DFT results

Sn8TeSe7 (Cm) was studied in r2SCAN+rVV10, where its mean distance between the selenium site and the 3 closest atoms equals 2.774 Å.